formula, symmetry, case, method, remark, result
Ru, "P6_3/mmc, No. 194", "ordered alloy formed by replacing 1 out of every 16 Ru atoms with Al, neutral Ru15Al cell of symmetry P-6m2, in tension along [0001], other stresses relaxed", r2SCAN meta-GGA, "run without spin, though a magnetic state lies lower at the highest stress", transverse strain perpendicular to the loading direction and to [2-1-10] at 1% tensile strain -0.2 %; transverse strain perpendicular to the loading direction and to [2-1-10] at 2.5% tensile strain -0.6 %; transverse strain perpendicular to the loading direction and to [2-1-10] at 5% tensile strain -1.1 %; transverse strain perpendicular to the loading direction and to [2-1-10] at 7.5% tensile strain -1.5 %; transverse strain perpendicular to the loading direction and to [2-1-10] at 10% tensile strain -2.0 %; transverse strain perpendicular to the loading direction and to [2-1-10] at 12.5% tensile strain -2.4 %
Mo, Im-3m, "ordered alloy with Ru on 1 of 16 Mo sites, neutral Mo15Ru cell of symmetry Pm-3m, in tension along [100], other stresses relaxed", r2SCAN meta-GGA, -, transverse strain perpendicular to the loading direction and to [010] at 12.5% tensile strain -3.5 %; transverse strain perpendicular to the loading direction and to [010] at 13.8% tensile strain -4.0 %; transverse strain perpendicular to the loading direction and to [010] at 15% tensile strain -4.5 %
W, Im-3m, "ordered alloy with Ti on 1 of 16 W sites, neutral W15Ti cell of symmetry Pm-3m, in tension along [100], other stresses relaxed", r2SCAN meta-GGA, -, transverse strain along [010] at 1% tensile strain -0.3 %; transverse strain along [010] at 2.5% tensile strain -0.7 %; transverse strain along [010] at 5% tensile strain -1.3 %; transverse strain along [010] at 7.5% tensile strain -2.0 %; transverse strain along [010] at 10% tensile strain -2.7 %; transverse strain along [010] at 12.5% tensile strain -3.4 %